Simulation summary

| formula | method | remark | result |
|---|---|---|---|
| glassy In–Zn–O (26.5 at.% In, 16.9 at.% Zn and 56.6 at.% O) | r²SCAN+rVV10 | a learned potential made the glass; this method failed its lab check; its conductivities tend to be low | κAF at 100 K 0.462 W/(m·K); κAF at 150 K 0.596 W/(m·K); κAF at 200 K 0.686 W/(m·K); κAF at 250 K 0.747 W/(m·K); κAF at 400 K 0.836 W/(m·K); κAF at 500 K 0.862 W/(m·K) |
| glassy Zr–Ti–Hf–Y–O (16 at.% Zr, 10.5 at.% Ti, 3.7 at.% Hf, 3.7 at.% Y and 66 at.% O) | r²SCAN+rVV10 | a learned potential made the glass; this method failed its lab check; its conductivities tend to be low | κAF at 100 K 0.458 W/(m·K); κAF at 150 K 0.660 W/(m·K); κAF at 200 K 0.807 W/(m·K); κAF at 250 K 0.912 W/(m·K); κAF at 400 K 1.08 W/(m·K); κAF at 500 K 1.13 W/(m·K) |
| amorphous Si74Al26 oxide | r²SCAN+rVV10 | a learned potential made the glass; the cells have voids; this method failed its lab check; its conductivities tend to be low | κAF at 100 K 0.436 W/(m·K); κAF at 150 K 0.613 W/(m·K); κAF at 200 K 0.739 W/(m·K); κAF at 250 K 0.832 W/(m·K); κAF at 400 K 0.999 W/(m·K); κAF at 500 K 1.06 W/(m·K) |
| glassy Si–Al–Ba–O–N (34.3 at.% Si, 4.2 at.% Al, 3.3 at.% Ba, 18 at.% O and 40.1 at.% N) | r²SCAN+rVV10 | a learned potential made the glass; this method failed its lab check; its conductivities tend to be low | κAF at 600 K 1.36 W/(m·K) |
| glassy Al–Hf–Sr–O–N (30.8 at.% Al, 6.8 at.% Hf, 2.4 at.% Sr, 55.8 at.% O and 4.2 at.% N) | r²SCAN+rVV10 | a learned potential made the glass; this method failed its lab check; its conductivities tend to be low | κAF at 600 K 1.28 W/(m·K) |
| amorphous Zn56Ge24In20 oxide | r²SCAN+rVV10 | a learned potential made the glass; this method failed its lab check; its conductivities tend to be low | κAF at 600 K 0.768 W/(m·K) |
| glassy Hf–Ti–Ta–O (19.1 at.% Hf, 7.8 at.% Ti, 5.5 at.% Ta and 67.6 at.% O) | r²SCAN+rVV10 | a learned potential made the glass; this method failed its lab check; its conductivities tend to be low | κAF at 600 K 1.01 W/(m·K) |
| glassy Hf–Al–O–N (28.9 at.% Hf, 5.9 at.% Al, 61.9 at.% O and 3.3 at.% N) | r²SCAN+rVV10 | a learned potential made the glass; this method failed its lab check; its conductivities tend to be low | κAF at 600 K 1.01 W/(m·K) |
| glassy Hf–La–O (28.2 at.% Hf, 6.2 at.% La and 65.6 at.% O) | r²SCAN+rVV10 | a learned potential made the glass; this method failed its lab check; its conductivities tend to be low | κAF at 100 K 0.406 W/(m·K); κAF at 150 K 0.552 W/(m·K); κAF at 200 K 0.663 W/(m·K); κAF at 250 K 0.742 W/(m·K); κAF at 400 K 0.868 W/(m·K); κAF at 500 K 0.906 W/(m·K) |
| glassy Sn–Zr–Mg–Ga–O (13.3 at.% Sn, 9.6 at.% Zr, 7.4 at.% Mg, 6.6 at.% Ga and 63.1 at.% O) | r²SCAN+rVV10 | a learned potential made the glass; this method failed its lab check; its conductivities tend to be low | κAF at 100 K 0.456 W/(m·K); κAF at 150 K 0.632 W/(m·K); κAF at 200 K 0.756 W/(m·K); κAF at 250 K 0.843 W/(m·K); κAF at 400 K 0.980 W/(m·K); κAF at 500 K 1.02 W/(m·K) |
| glassy Sn–Ga–Zn–O (19.5 at.% Sn, 14 at.% Ga, 3.3 at.% Zn and 63.2 at.% O) | r²SCAN+rVV10 | a learned potential made the glass; this method failed its lab check; its conductivities tend to be low | κAF at 100 K 0.454 W/(m·K); κAF at 150 K 0.611 W/(m·K); κAF at 200 K 0.721 W/(m·K); κAF at 250 K 0.798 W/(m·K); κAF at 400 K 0.919 W/(m·K); κAF at 500 K 0.957 W/(m·K) |
| amorphous Ge15As10Te46Se29 | r²SCAN+rVV10 | a learned potential made the glass; this method failed its lab check; its conductivities tend to be low | κAF at 600 K 0.125 W/(m·K) |
| glassy Zn–In–Ga–Sn–O (28 at.% Zn, 9 at.% In, 5.9 at.% Ga, 2.3 at.% Sn and 54.9 at.% O) | r²SCAN+rVV10 | a learned potential made the glass; this method failed its lab check; its conductivities tend to be low | κAF at 600 K 0.870 W/(m·K) |
| amorphous Si42S58 | r²SCAN+rVV10 | a learned potential made the glass; this method failed its lab check; its conductivities tend to be low | κAF at 600 K 0.294 W/(m·K) |
| glassy Zn–Ga–O (29.9 at.% Zn, 16.1 at.% Ga and 54 at.% O) | r²SCAN+rVV10 | a learned potential made the glass; this method failed its lab check; its conductivities tend to be low | κAF at 100 K 0.471 W/(m·K); κAF at 150 K 0.600 W/(m·K); κAF at 200 K 0.684 W/(m·K); κAF at 250 K 0.741 W/(m·K); κAF at 400 K 0.828 W/(m·K); κAF at 500 K 0.854 W/(m·K) |
| glassy SiB1.909N1.636 (2.821 g/cc) | r²SCAN+rVV10 | a learned potential made the glass; this method failed its lab check; its conductivities tend to be low | κAF at 600 K 1.66 W/(m·K) |
| glassy La–Ta–Ge–O (14.3 at.% La, 10.5 at.% Ta, 9.2 at.% Ge and 66 at.% O) | r²SCAN+rVV10 | a learned potential made the glass; this method failed its lab check; its conductivities tend to be low | κAF at 100 K 0.356 W/(m·K); κAF at 150 K 0.464 W/(m·K); κAF at 200 K 0.540 W/(m·K); κAF at 250 K 0.594 W/(m·K); κAF at 400 K 0.682 W/(m·K); κAF at 500 K 0.710 W/(m·K) |
| amorphous Zr58Hf27La15 oxide | r²SCAN+rVV10 | a learned potential made the glass; this method failed its lab check; its conductivities tend to be low | κAF at 600 K 1.04 W/(m·K) |
| glassy GeTeS (atomic ratio Ge:Te:S = 19:42:39) | r²SCAN+rVV10 | a learned potential made the glass; the alloy has partly unmixed; this method failed its lab check; its conductivities tend to be low | κAF at 100 K 0.129 W/(m·K); κAF at 150 K 0.138 W/(m·K); κAF at 200 K 0.142 W/(m·K); κAF at 250 K 0.145 W/(m·K); κAF at 400 K 0.148 W/(m·K); κAF at 500 K 0.149 W/(m·K) |
| amorphous Si71La19Sr10 oxide | r²SCAN+rVV10 | a learned potential made the glass; this method failed its lab check; its conductivities tend to be low | κAF at 600 K 0.813 W/(m·K) |
| glassy In–Ge–Si–O (18.6 at.% In, 9.5 at.% Ge, 8.4 at.% Si and 63.6 at.% O) | r²SCAN+rVV10 | a learned potential made the glass; this method failed its lab check; its conductivities tend to be low | κAF at 600 K 0.691 W/(m·K) |
| glassy AsSeS (atomic ratio As:Se:S = 34:32:34) | r²SCAN+rVV10 | a learned potential made the glass; this method failed its lab check; its conductivities tend to be low | κAF at 100 K 0.138 W/(m·K); κAF at 150 K 0.147 W/(m·K); κAF at 200 K 0.151 W/(m·K); κAF at 250 K 0.154 W/(m·K); κAF at 400 K 0.156 W/(m·K); κAF at 500 K 0.157 W/(m·K) |
| glassy In–Si–Zn–O (35.2 at.% In, 2.4 at.% Si, 2.4 at.% Zn and 60 at.% O) | r²SCAN+rVV10 | a learned potential made the glass; this method failed its lab check; its conductivities tend to be low | κAF at 100 K 0.439 W/(m·K); κAF at 150 K 0.570 W/(m·K); κAF at 200 K 0.660 W/(m·K); κAF at 250 K 0.720 W/(m·K); κAF at 400 K 0.809 W/(m·K); κAF at 500 K 0.835 W/(m·K) |
| glassy Zn–Ga–O (28.3 at.% Zn, 17.4 at.% Ga and 54.3 at.% O) | r²SCAN+rVV10 | a learned potential made the glass; this method failed its lab check; its conductivities tend to be low | κAF at 600 K 0.884 W/(m·K) |
| glassy GeTeS (atomic ratio Ge:Te:S = 35:30:35) | r²SCAN+rVV10 | a learned potential made the glass; this method failed its lab check; its conductivities tend to be low | κAF at 600 K 0.154 W/(m·K) |
| glassy GaGeSe (atomic ratio Ga:Ge:Se = 26:25:49) | r²SCAN+rVV10 | a learned potential made the glass; this method failed its lab check; its conductivities tend to be low | κAF at 600 K 0.247 W/(m·K) |
| glassy Sb3Se2 | r²SCAN+rVV10 | a learned potential made the glass; this method failed its lab check; its conductivities tend to be low | κAF at 100 K 0.166 W/(m·K); κAF at 150 K 0.175 W/(m·K); κAF at 200 K 0.178 W/(m·K); κAF at 250 K 0.180 W/(m·K); κAF at 400 K 0.182 W/(m·K); κAF at 500 K 0.182 W/(m·K) |
| amorphous Sn72Si28 oxide | r²SCAN+rVV10 | a learned potential made the glass; this method failed its lab check; its conductivities tend to be low | κAF at 600 K 0.706 W/(m·K) |
| glassy In–Zn–Ge–Sn–O (13.6 at.% In, 9.7 at.% Zn, 8.2 at.% Ge, 7.4 at.% Sn and 61.2 at.% O) | r²SCAN+rVV10 | a learned potential made the glass; this method failed its lab check; its conductivities tend to be low | κAF at 100 K 0.427 W/(m·K); κAF at 150 K 0.552 W/(m·K); κAF at 200 K 0.634 W/(m·K); κAF at 250 K 0.691 W/(m·K); κAF at 400 K 0.778 W/(m·K); κAF at 500 K 0.804 W/(m·K) |
| glassy Sn–Si–W–O (18.2 at.% Sn, 9.2 at.% Si, 4.5 at.% W and 68.2 at.% O) | r²SCAN+rVV10 | a learned potential made the glass; this method failed its lab check; its conductivities tend to be low | κAF at 600 K 0.644 W/(m·K) |
| glassy GeSbSe (atomic ratio Ge:Sb:Se = 5:17:78) | r²SCAN+rVV10 | a learned potential made the glass; this method failed its lab check; its conductivities tend to be low | κAF at 100 K 0.127 W/(m·K); κAF at 150 K 0.133 W/(m·K); κAF at 200 K 0.135 W/(m·K); κAF at 250 K 0.136 W/(m·K); κAF at 400 K 0.137 W/(m·K); κAF at 500 K 0.138 W/(m·K) |
| glassy In–Sn–Zr–O (19.8 at.% In, 11.4 at.% Sn, 5.5 at.% Zr and 63.4 at.% O) | r²SCAN+rVV10 | a learned potential made the glass; this method failed its lab check; its conductivities tend to be low | κAF at 100 K 0.445 W/(m·K); κAF at 150 K 0.595 W/(m·K); κAF at 200 K 0.702 W/(m·K); κAF at 250 K 0.776 W/(m·K); κAF at 400 K 0.891 W/(m·K); κAF at 500 K 0.925 W/(m·K) |